Relaxed structures from a DFT study of these cases:
- an O dangling bond (backed by one Si) with added H near the interface of SiO2 on Si(111) (model 2)
- an O dangling bond (backed by one Si) near the interface of SiO2 on Si(111) (model 2)

They can include metastable forms and reference structures, such as a clean host or a free molecule. Learned potentials proposed many of the starting structures, and made any amorphous part.

A periodic cell (H5O84Si183, net moment 1 μB), relaxed in r2SCAN:
272
Lattice="11.5491 0 0 0 13.3358 0 0.6041 -0.0856 30.1759" pbc="T T T"
Si 4.084 0.018 0.729
Si 11.563 0.028 0.801
Si 2.095 3.23 0.793
Si 3.999 6.657 0.82
Si 5.971 9.894 0.834
Si 9.797 3.346 0.904
Si 7.842 6.659 0.86
Si 0.165 6.89 0.875
Si 5.988 3.313 0.974
Si 2.041 9.965 0.957
Si 9.962 9.99 1.028
Si 7.795 0.085 1.082
Si 2.052 5.535 1.506
Si 2.072 12.277 1.455
Si 9.822 5.615 1.589
Si 7.96 8.88 1.649
Si 0.167 2.214 1.669
Si 4.046 2.2 1.663
Si 5.936 5.561 1.68
Si 4.025 8.871 1.652
Si 5.917 12.152 1.653
Si 9.748 12.227 1.731
Si 7.905 2.289 1.86
Si 0.237 8.923 2.05
Si 2.077 5.533 3.922
Si 2.088 12.239 3.889
Si 0.171 2.209 4.027
Si 4.018 2.2 4.019
Si 5.926 5.559 4.029
Si 9.813 5.57 3.978
Si 4.017 8.88 4.014
Si 7.896 8.881 4.014
Si 5.919 12.19 4.008
Si 9.782 12.219 4.07
Si 7.876 2.248 4.164
Si 0.19 8.884 4.311
Si 2.099 1.087 4.804
Si 5.938 1.083 4.83
Si 0.174 4.442 4.794
Si 4.001 4.437 4.792
Si 7.88 4.493 4.845
Si 5.957 7.785 4.814
Si 3.985 11.115 4.787
Si 7.857 11.097 4.825
Si 9.809 1.104 4.869
Si 2.145 7.721 4.857
Si 9.777 7.752 4.892
Si 0.196 11.165 4.853
Si 2.107 1.083 7.174
Si 5.944 1.086 7.184
Si 9.812 1.095 7.215
Si 0.186 4.43 7.162
Si 4.017 4.434 7.162
Si 7.882 4.464 7.196
Si 2.13 7.742 7.201
Si 5.952 7.778 7.176
Si 9.788 7.753 7.232
Si 0.194 11.138 7.198
Si 4.013 11.112 7.153
Si 7.872 11.102 7.174
Si 5.952 3.321 7.947
Si 0.187 0.001 8.017
Si 4.028 -0.018 7.996
Si 7.872 -0.018 7.979
Si 2.106 3.307 7.961
Si 9.806 3.327 7.966
Si 0.189 6.646 7.972
Si 4.046 6.649 7.988
Si 7.857 6.669 8.017
Si 2.109 9.989 7.952
Si 5.943 10.005 7.955
Si 9.809 10.003 7.956
Si 7.876 -0.025 10.338
Si 2.119 3.293 10.325
Si 5.964 3.313 10.312
Si 9.813 3.311 10.321
Si 11.745 6.645 10.323
Si 4.036 6.66 10.339
Si 2.119 9.998 10.303
Si 5.964 10.004 10.314
Si 9.818 9.999 10.314
Si 4.045 -0.02 10.365
Si 11.736 -0.018 10.366
Si 7.863 6.66 10.363
Si 4.055 2.208 11.145
Si 7.887 2.197 11.114
Si 11.733 2.202 11.132
Si 2.119 5.515 11.099
Si 5.935 5.526 11.122
Si 9.806 5.538 11.082
Si 4.041 8.906 11.101
Si 7.89 8.899 11.109
Si 11.749 8.883 11.08
Si 2.115 12.206 11.139
Si 9.798 12.212 11.139
Si 5.965 12.2 11.175
Si 2.121 5.496 13.448
Si 9.807 5.53 13.418
Si 11.772 8.883 13.425
Si 4.085 2.207 13.519
Si 7.902 2.189 13.476
Si 11.739 2.185 13.489
Si 5.914 5.525 13.468
Si 4.05 8.934 13.452
Si 7.911 8.89 13.464
Si 2.118 12.21 13.498
Si 9.793 12.208 13.503
Si 5.982 12.185 13.558
Si 2.158 7.737 14.145
Si 7.864 4.433 14.18
Si 11.715 4.412 14.213
Si 5.957 7.773 14.165
Si 9.852 7.755 14.167
Si 2.145 1.104 14.253
Si 6.006 1.073 14.336
Si 9.814 1.09 14.328
Si 11.724 11.101 14.252
Si 4.013 4.416 14.363
Si 4.021 11.14 14.375
Si 7.914 11.07 14.378
Si 11.685 4.396 16.549
Si 7.826 4.462 16.503
Si 2.216 7.701 16.462
Si 9.93 7.718 16.493
Si 5.975 7.792 16.485
Si 2.171 1.11 16.603
Si 11.716 11.091 16.603
Si 6.08 1.063 16.716
Si 9.809 1.084 16.719
Si 3.993 4.394 16.772
Si 7.956 10.999 16.776
Si 4.006 11.182 16.784
Si 7.93 6.707 17.178
Si 11.864 6.602 17.269
Si 2.053 9.887 17.271
Si 11.808 0.003 17.373
Si 5.991 3.314 17.418
Si 9.695 3.379 17.365
Si 4.132 6.672 17.414
Si 5.927 9.966 17.38
Si 1.974 3.289 17.455
Si 9.918 9.831 17.494
Si 4.101 0.158 17.581
Si 7.959 13.205 17.61
O 7.915 6.814 18.807
H 6.117 3.365 18.904
O 1.718 9.522 18.854
O 0.39 0.105 19.014
O 9.443 3.618 18.984
O 1.648 3.204 19.074
O 4.272 6.878 19.053
O 4.215 0.64 19.174
Si 0.57 6.655 19.598
Si 5.592 9.774 19.674
Si 10.193 9.107 19.773
O 4.014 9.824 20.023
O 2.174 11.748 19.975
Si 8.274 13.272 19.999
O 9.124 1.283 20.133
O 10.985 7.715 20.053
O 1.988 7.178 20.203
Si 7.631 7.624 20.157
O 6.208 8.38 20.216
Si 2.439 10.161 20.163
O 11.882 5.18 20.254
Si 1.218 13.002 20.327
Si 9.544 2.803 20.378
Si 0.85 3.642 20.42
O 8.71 8.817 20.367
Si 3.514 6.723 20.477
O 6.301 10.994 20.462
O 10.942 10.243 20.653
O 9.157 12.089 20.691
Si 3.856 0.695 20.769
O 11.107 2.752 20.779
O 6.935 0.085 20.921
O 2.242 0.778 20.889
O 3.575 5.155 20.861
O 7.633 6.464 21.258
H 1.94 9.667 21.439
O 4.449 12.667 21.417
O 11.675 12.652 21.447
O 8.566 3.421 21.495
Si 10.481 11.566 21.462
Si 5.998 12.214 21.475
O 4.498 1.898 21.644
O 1.843 3.423 21.676
O 4.082 7.492 21.783
Si 2.868 4.551 22.19
O 1.906 5.712 22.827
Si 7.624 6.481 22.864
Si 7.966 3.464 23.003
O 10.294 11.19 23.006
O 6.33 11.816 22.994
Si 4.898 2.571 23.08
O 6.514 2.745 23.098
O 4.036 3.965 23.144
O 5.14 9.463 23.076
Si 4.84 7.876 23.159
O 8.917 7.341 23.284
O 7.732 4.992 23.435
O 6.234 7.103 23.368
O 11.084 4.572 23.603
Si 0.695 5.681 23.901
Si 5.981 10.551 23.938
O 9.099 2.853 24.004
O 11.454 7.102 24.098
O 4.474 1.741 24.403
O 7.374 9.902 24.408
Si 9.905 7.432 24.549
O 3.958 7.518 24.48
Si 10.757 11.547 24.516
O 11.65 2.25 24.62
Si 10.521 3.394 24.592
O 11.373 13.03 24.618
O 11.893 10.521 25.076
O 2.224 0.703 25.204
O 1.465 5.19 25.239
O 9.681 8.87 25.222
O 5.047 11.027 25.161
Si 0.615 0.904 25.339
O 9.389 11.403 25.366
Si 8.559 10.012 25.506
O 9.41 6.327 25.618
Si 3.621 1.353 25.731
O 10.336 3.968 26.111
Si 3.975 7.49 26.107
O 2.647 10.757 26.254
Si 4.226 10.504 26.458
Si 1.074 10.55 26.521
O 4.536 0.383 26.645
O 2.481 7.147 26.644
O 3.206 2.61 26.67
Si 10.155 5.453 26.742
Si 1.532 5.841 26.712
O 4.966 6.36 26.71
O 4.456 8.921 26.669
O 11.795 0.985 26.914
O 7.871 9.968 26.934
O 11.558 6.17 27.114
O 0.789 9.206 27.401
O 12.035 11.776 27.383
O 6.924 12.957 27.566
O 2.109 4.761 27.748
O 4.779 11.349 27.716
O 9.691 12.999 27.689
Si 5.316 12.879 27.794
Si 11.288 13.121 27.877
Si 3.157 3.556 27.968
O 7.872 7.788 27.982
O 9.296 5.424 28.104
O 4.619 4.195 28.198
Si 5.245 5.684 28.155
O 6.8 5.45 28.447
Si 8.288 12.63 28.424
Si 7.979 9.476 28.506
Si 8.099 6.394 28.705
H 9.855 3.753 28.947
Si 0.862 8.99 28.998
O 8.315 11.156 29.028
O 4.898 0.087 29.275
O 2.714 2.821 29.343
O 4.6 6.597 29.342
H 9.156 9.075 29.299
O 11.807 0.06 29.383
O 10.396 3.12 29.443
O 6.564 9.455 29.414
O 0.764 7.423 29.492
O 2.287 9.601 29.532
O 8.259 0.348 29.669
H 6.703 3.13 29.674
O 11.193 9.843 29.669

A periodic cell (H5O84Si183, net moment 1 μB), relaxed in r2SCAN:
272
Lattice="11.5491 0 0 0 13.3358 0 0.6041 -0.0856 30.1759" pbc="T T T"
Si 4.103 0.001 0.76
Si 2.163 3.244 0.806
Si 3.984 6.67 0.84
Si 5.96 9.891 0.848
Si 0.034 0.015 0.89
Si 9.817 3.305 0.925
Si 0.176 6.847 0.906
Si 6.006 3.297 0.983
Si 7.842 6.613 1.03
Si 1.995 9.973 0.979
Si 9.926 9.934 1.072
Si 7.817 0.009 1.151
Si 2.056 5.523 1.531
Si 2.077 12.265 1.485
Si 9.841 5.562 1.632
Si 3.987 8.878 1.637
Si 0.203 2.218 1.664
Si 4.064 2.178 1.682
Si 5.885 5.529 1.707
Si 7.902 8.86 1.708
Si 5.901 12.126 1.696
Si 7.911 2.243 1.847
Si 9.762 12.177 1.777
Si 0.207 8.884 2.067
Si 2.091 12.229 3.922
Si 0.189 2.205 4.035
Si 4.031 2.182 4.043
Si 2.082 5.521 3.951
Si 9.82 5.543 4.017
Si 4.013 8.878 4.017
Si 5.915 5.539 4.059
Si 7.882 8.876 4.069
Si 5.912 12.166 4.055
Si 9.786 12.195 4.115
Si 7.88 2.222 4.162
Si 0.186 8.867 4.333
Si 2.102 1.077 4.815
Si 5.943 1.064 4.841
Si 0.18 4.424 4.815
Si 3.995 4.414 4.81
Si 7.873 4.464 4.846
Si 5.936 7.767 4.822
Si 3.975 11.095 4.811
Si 9.818 1.093 4.862
Si 2.141 7.711 4.859
Si 9.77 7.732 4.899
Si 0.199 11.143 4.871
Si 7.851 11.086 4.857
Si 2.106 1.069 7.186
Si 5.944 1.068 7.196
Si 9.813 1.085 7.216
Si 0.186 4.415 7.181
Si 4.013 4.415 7.179
Si 7.876 4.444 7.203
Si 2.128 7.73 7.208
Si 9.781 7.738 7.242
Si 5.943 7.764 7.188
Si 0.194 11.122 7.217
Si 4.008 11.094 7.176
Si 7.868 11.087 7.203
Si 5.948 3.302 7.95
Si 0.184 -0.014 8.017
Si 2.102 3.289 7.969
Si 9.801 3.313 7.967
Si 0.184 6.633 7.97
Si 4.038 6.631 7.991
Si 7.848 6.649 8.013
Si 2.104 9.97 7.963
Si 5.937 9.986 7.965
Si 9.807 9.985 7.962
Si 4.024 13.302 7.999
Si 7.874 13.306 7.982
Si 2.116 3.277 10.331
Si 5.96 3.295 10.314
Si 9.809 3.298 10.324
Si 4.03 6.645 10.343
Si 11.741 6.631 10.323
Si 2.115 9.981 10.313
Si 5.96 9.986 10.323
Si 9.816 9.982 10.32
Si 7.875 13.297 10.341
Si 7.858 6.644 10.362
Si 4.042 13.299 10.368
Si 11.732 13.305 10.367
Si 4.05 2.189 11.14
Si 7.884 2.18 11.109
Si 11.729 2.187 11.127
Si 2.113 5.499 11.093
Si 5.93 5.508 11.113
Si 9.802 5.526 11.079
Si 4.037 8.888 11.101
Si 7.888 8.881 11.105
Si 11.744 8.864 11.081
Si 2.11 12.19 11.135
Si 9.795 12.195 11.135
Si 5.963 12.183 11.17
Si 2.114 5.483 13.443
Si 9.801 5.52 13.419
Si 11.764 8.865 13.426
Si 4.076 2.188 13.513
Si 7.896 2.175 13.47
Si 11.732 2.173 13.483
Si 5.908 5.509 13.459
Si 4.044 8.918 13.453
Si 7.908 8.875 13.46
Si 2.109 12.196 13.496
Si 9.787 12.193 13.499
Si 5.978 12.17 13.555
Si 2.151 7.72 14.142
Si 5.955 7.757 14.15
Si 2.133 1.089 14.247
Si 7.858 4.419 14.167
Si 11.71 4.398 14.203
Si 9.845 7.743 14.175
Si 11.715 11.082 14.242
Si 6 1.058 14.322
Si 9.809 1.076 14.315
Si 4.007 4.397 14.345
Si 4.013 11.125 14.364
Si 7.91 11.054 14.373
Si 7.817 4.448 16.488
Si 11.678 4.384 16.541
Si 2.204 7.687 16.46
Si 9.913 7.713 16.507
Si 5.97 7.773 16.469
Si 2.151 1.1 16.6
Si 11.707 11.077 16.593
Si 6.066 1.053 16.699
Si 9.808 1.078 16.705
Si 3.986 4.375 16.751
Si 7.952 10.987 16.778
Si 3.991 11.168 16.773
Si 7.916 6.688 17.177
Si 9.687 3.372 17.348
Si 11.846 6.59 17.264
Si 2.038 9.874 17.265
Si 11.792 -0.018 17.369
Si 1.968 3.281 17.447
Si 5.983 3.301 17.407
Si 4.125 6.65 17.383
Si 5.915 9.949 17.359
Si 9.915 9.828 17.519
Si 4.084 0.146 17.554
Si 7.953 13.202 17.583
O 7.884 6.782 18.817
H 6.108 3.349 18.896
O 1.682 9.525 18.858
O 11.891 0.05 19.026
O 9.435 3.619 18.975
O 4.28 6.84 19.033
O 1.649 3.209 19.08
O 4.176 0.633 19.157
Si 0.546 6.647 19.586
Si 5.569 9.762 19.643
Si 10.178 9.103 19.808
Si 8.242 -0.043 19.962
O 3.995 9.808 20.022
O 2.14 11.725 20.039
Si 7.601 7.609 20.149
O 10.995 7.725 20.093
O 9.085 1.298 20.172
O 1.979 7.155 20.181
O 6.189 8.38 20.228
Si 2.42 10.135 20.163
O 11.862 5.179 20.274
Si 1.182 12.984 20.335
Si 9.535 2.815 20.365
Si 0.834 3.639 20.41
Si 3.501 6.692 20.434
O 8.693 8.78 20.391
O 6.267 10.992 20.44
Si 3.811 0.696 20.737
O 9.108 12.115 20.712
O 11.095 2.743 20.775
O 10.86 10.217 20.793
O 6.886 0.103 20.87
O 2.197 0.776 20.884
O 3.552 5.133 20.861
O 7.591 6.457 21.274
H 1.926 9.614 21.434
Si 5.956 12.233 21.414
O 4.406 12.673 21.402
O 8.586 3.466 21.502
Si 10.422 11.602 21.483
O 11.643 12.652 21.482
O 4.454 1.899 21.62
O 1.806 3.418 21.692
O 4.07 7.464 21.743
Si 2.845 4.536 22.186
O 1.886 5.695 22.852
Si 7.561 6.463 22.869
O 6.297 11.855 22.948
Si 4.882 2.563 23.042
O 6.498 2.736 23.042
Si 7.942 3.465 22.982
O 5.094 9.479 23.002
O 4.013 3.951 23.147
Si 4.802 7.887 23.102
O 10.194 11.34 23.083
O 8.864 7.3 23.34
O 6.196 7.128 23.388
O 7.677 4.982 23.461
O 11.031 4.57 23.646
Si 5.936 10.57 23.839
Si 0.685 5.637 23.924
O 9.05 2.845 24.017
O 11.438 7.073 24.144
O 7.367 9.91 24.242
O 4.508 1.721 24.378
O 3.888 7.581 24.413
Si 10.452 3.397 24.629
Si 9.883 7.369 24.559
Si 10.598 11.688 24.583
O 11.581 2.244 24.687
O 11.433 13.009 24.818
O 9.713 8.908 25.141
O 5.038 11.021 25.106
H 11.081 9.627 25.214
O 11.684 10.45 25.191
O 2.262 0.813 25.296
O 1.44 5.117 25.259
Si 8.447 9.962 25.416
Si 0.661 0.982 25.451
O 9.274 11.377 25.466
Si 3.72 1.411 25.757
O 9.403 6.41 25.751
Si 3.879 7.541 26.032
O 10.228 3.986 26.14
O 2.573 10.803 26.137
Si 4.172 10.541 26.385
O 2.373 7.204 26.524
O 4.632 0.402 26.641
O 4.343 8.966 26.626
O 3.438 2.702 26.688
Si 1.567 5.815 26.711
O 4.874 6.445 26.66
Si 1.078 10.584 26.653
Si 10.148 5.455 26.827
O 7.604 9.677 26.75
O 11.868 1.072 27.023
O 11.596 6.076 27.169
O 0.74 9.223 27.433
O 12.031 11.846 27.391
O 6.96 12.752 27.571
O 9.726 13.102 27.641
O 2.329 4.847 27.724
O 4.692 11.361 27.661
Si 5.335 12.85 27.808
Si 3.402 3.663 27.986
Si 11.313 13.206 27.951
Si 5.299 5.906 28.132
O 4.872 4.337 28.179
O 9.322 5.5 28.205
O 6.88 6.136 28.271
Si 7.893 9.572 28.355
Si 8.38 12.55 28.363
O 8.673 8.145 28.47
O 8.673 10.967 28.672
Si 8.301 6.592 28.906
H 9.79 3.682 29
Si 0.779 8.947 29.059
O 4.956 0.047 29.283
O 2.927 2.918 29.333
O 4.561 6.681 29.345
O 6.611 9.579 29.345
O 10.395 3.078 29.447
O 11.79 0.04 29.454
O 0.78 7.375 29.496
O 2.163 9.664 29.543
O 11.01 9.696 29.646
O 8.27 0.086 29.693
H 6.721 3.173 29.672

A periodic cell (H5O84Si183, charge -1), relaxed in r2SCAN:
272
Lattice="11.5491 0 0 0 13.3358 0 0.6041 -0.0856 30.1759" pbc="T T T"
Si 4.095 13.329 0.746
Si 2.155 3.253 0.757
Si 3.986 6.66 0.828
Si 0.025 0.013 0.869
Si 9.81 3.324 0.915
Si 0.18 6.849 0.927
Si 5.948 9.895 0.879
Si 6.008 3.298 0.97
Si 7.864 6.625 0.959
Si 1.983 9.963 0.996
Si 7.811 0.011 1.149
Si 9.918 9.927 1.086
Si 2.059 5.519 1.534
Si 2.069 12.261 1.483
Si 0.201 2.221 1.638
Si 4.055 2.183 1.648
Si 9.837 5.574 1.636
Si 3.978 8.868 1.649
Si 5.912 5.54 1.672
Si 7.896 8.85 1.706
Si 5.894 12.133 1.708
Si 7.911 2.245 1.841
Si 9.759 12.176 1.773
Si 0.199 8.884 2.092
Si 2.086 5.517 3.947
Si 2.09 12.227 3.916
Si 0.191 2.207 4.012
Si 4.029 2.184 4.015
Si 5.925 5.542 4.03
Si 9.819 5.546 4.016
Si 4.011 8.869 4.022
Si 7.883 8.87 4.064
Si 5.911 12.169 4.059
Si 9.787 12.194 4.108
Si 7.883 2.223 4.155
Si 0.187 8.866 4.351
Si 2.102 1.078 4.806
Si 5.938 1.07 4.837
Si 0.18 4.422 4.811
Si 4.003 4.416 4.798
Si 7.873 4.465 4.844
Si 5.937 7.763 4.824
Si 3.972 11.093 4.813
Si 9.821 1.094 4.857
Si 2.14 7.706 4.871
Si 9.768 7.733 4.91
Si 0.197 11.145 4.879
Si 7.851 11.085 4.856
Si 2.11 1.072 7.179
Si 5.946 1.073 7.192
Si 9.818 1.085 7.21
Si 0.19 4.415 7.176
Si 4.021 4.417 7.17
Si 7.878 4.445 7.199
Si 2.132 7.726 7.216
Si 9.783 7.738 7.25
Si 5.946 7.761 7.188
Si 0.196 11.123 7.221
Si 4.009 11.093 7.177
Si 7.871 11.087 7.202
Si 0.188 -0.011 8.021
Si 2.108 3.292 7.969
Si 5.95 3.304 7.957
Si 9.803 3.314 7.968
Si 0.186 6.632 7.979
Si 4.042 6.63 8.001
Si 7.849 6.65 8.022
Si 2.104 9.968 7.973
Si 5.938 9.985 7.971
Si 9.808 9.987 7.973
Si 4.027 13.303 8.001
Si 7.876 13.308 7.983
Si 2.12 3.281 10.331
Si 5.963 3.3 10.321
Si 9.81 3.303 10.323
Si 11.742 6.632 10.331
Si 2.117 9.979 10.322
Si 5.963 9.987 10.329
Si 9.818 9.985 10.329
Si 7.878 13.3 10.344
Si 11.736 -0.028 10.371
Si 4.035 6.646 10.351
Si 7.859 6.647 10.368
Si 4.046 13.301 10.37
Si 4.053 2.192 11.149
Si 7.887 2.186 11.119
Si 11.729 2.192 11.13
Si 2.115 5.501 11.104
Si 5.933 5.512 11.13
Si 9.801 5.529 11.088
Si 4.04 8.889 11.117
Si 7.89 8.883 11.121
Si 11.743 8.865 11.097
Si 2.115 12.191 11.142
Si 9.798 12.2 11.147
Si 5.967 12.185 11.18
Si 9.802 5.526 13.426
Si 11.765 8.866 13.443
Si 4.08 2.19 13.521
Si 7.902 2.182 13.479
Si 11.732 2.18 13.483
Si 2.118 5.485 13.451
Si 5.915 5.514 13.475
Si 4.052 8.919 13.47
Si 7.914 8.877 13.477
Si 2.119 12.194 13.498
Si 9.795 12.198 13.512
Si 5.986 12.171 13.565
Si 2.13 1.089 14.241
Si 7.863 4.424 14.188
Si 11.709 4.406 14.21
Si 2.155 7.723 14.155
Si 9.846 7.743 14.204
Si 5.963 7.76 14.178
Si 6.008 1.062 14.33
Si 9.813 1.082 14.332
Si 11.725 11.087 14.256
Si 4.011 4.401 14.357
Si 4.021 11.129 14.385
Si 7.918 11.057 14.392
Si 11.679 4.397 16.542
Si 7.826 4.456 16.511
Si 2.21 7.684 16.47
Si 9.926 7.714 16.538
Si 5.987 7.78 16.498
Si 2.148 1.099 16.583
Si 11.726 11.079 16.605
Si 6.086 1.053 16.704
Si 9.811 1.083 16.722
Si 3.993 4.378 16.759
Si 7.97 10.988 16.794
Si 4.01 11.172 16.797
Si 7.928 6.69 17.228
Si 11.86 6.591 17.296
Si 2.058 9.871 17.279
Si 11.796 -0.016 17.383
Si 1.967 3.279 17.424
Si 5.989 3.301 17.413
Si 9.696 3.379 17.375
Si 4.135 6.655 17.398
Si 5.935 9.955 17.39
Si 4.087 0.17 17.539
Si 9.94 9.836 17.531
Si 7.966 13.2 17.606
H 6.108 3.347 18.899
O 7.895 6.752 18.858
O 1.718 9.488 18.858
O 11.888 0.056 19.028
O 1.625 3.186 19.034
O 9.448 3.64 18.988
O 4.288 6.849 19.03
O 4.16 0.733 19.105
Si 0.573 6.635 19.63
Si 5.599 9.74 19.682
Si 10.213 9.121 19.823
Si 8.259 -0.038 19.993
O 4.016 9.818 20.007
O 2.107 11.701 19.997
O 11.019 7.732 20.073
O 9.05 1.336 20.151
O 2.015 7.125 20.195
Si 7.65 7.605 20.2
O 6.215 8.348 20.223
Si 2.436 10.124 20.173
O 11.883 5.151 20.264
O 8.704 8.83 20.322
Si 1.175 12.969 20.345
Si 9.538 2.839 20.395
Si 0.852 3.607 20.4
Si 3.541 6.656 20.457
O 6.321 10.954 20.473
Si 3.818 0.7 20.701
O 9.141 12.134 20.715
O 6.877 0.086 20.85
O 11.109 2.716 20.751
O 3.62 5.079 20.803
O 10.893 10.247 20.771
O 2.208 0.76 20.854
O 4.381 12.615 21.223
O 7.729 6.519 21.355
H 1.952 9.601 21.442
Si 5.933 12.222 21.391
O 8.614 3.504 21.524
Si 10.429 11.596 21.54
O 11.651 12.655 21.496
O 4.519 1.83 21.624
O 1.887 3.34 21.608
O 4.138 7.422 21.74
Si 2.911 4.466 22.134
O 1.963 5.602 22.766
Si 4.946 2.523 23.046
Si 7.984 3.537 23.027
Si 7.738 6.592 22.98
O 4.995 9.51 22.99
O 6.131 11.933 22.951
O 6.546 2.764 23.053
O 4.064 3.895 23.109
Si 4.858 7.891 23.109
O 10.168 11.303 23.094
O 6.29 7.225 23.379
O 8.986 7.439 23.433
O 11.125 4.41 23.544
O 7.727 5.052 23.485
O 11.386 6.978 23.562
Si 0.653 5.632 23.733
Si 5.77 10.643 23.853
O 9.07 2.855 24.037
O 7.178 10.045 24.298
O 4.535 1.672 24.364
O 3.934 7.525 24.397
Si 10.513 3.361 24.62
Si 10.575 11.571 24.643
O 11.618 2.188 24.698
Si 10.164 7.565 24.679
O 11.324 12.996 24.804
O 4.819 11.111 25.069
O 1.351 5.261 25.164
O 11.663 10.492 25.186
O 2.261 0.738 25.254
O 9.334 8.897 25.314
Si 0.64 0.884 25.424
H 11.316 7.948 25.538
Si 8.287 10.047 25.457
O 9.161 11.447 25.45
O 9.553 6.302 25.593
Si 3.702 1.35 25.721
Si 3.889 7.546 26.012
O 10.317 3.928 26.146
O 2.486 10.763 26.245
Si 4.073 10.546 26.392
O 2.396 7.225 26.534
O 4.62 0.377 26.639
Si 1.544 5.853 26.638
O 4.366 8.977 26.575
Si 0.929 10.505 26.58
O 3.433 2.646 26.655
O 4.886 6.454 26.665
Si 10.205 5.439 26.751
O 7.383 9.899 26.814
O 11.922 0.97 27.021
O 11.633 5.982 27.287
O 0.716 9.164 27.465
O 11.943 11.721 27.497
O 2.371 4.842 27.581
O 6.94 12.771 27.6
O 4.673 11.339 27.668
O 9.708 13.114 27.684
Si 5.314 12.82 27.796
Si 3.391 3.653 27.909
Si 11.311 13.132 27.94
O 9.304 5.526 28.116
Si 5.277 5.881 28.117
O 4.867 4.307 28.159
O 6.85 6.096 28.324
Si 7.795 9.634 28.343
O 8.557 8.189 28.414
Si 8.362 12.557 28.375
Si 8.301 6.613 28.811
O 8.623 10.983 28.764
H 9.868 3.814 28.977
Si 0.768 8.935 29.05
O 4.931 0.025 29.285
O 2.894 2.958 29.294
O 4.53 6.643 29.349
O 10.367 3.131 29.448
O 6.552 9.599 29.401
O 11.771 0.046 29.461
O 0.78 7.372 29.547
O 2.15 9.639 29.587
O 8.237 0.108 29.711
H 6.735 3.162 29.664
O 11.001 9.666 29.687
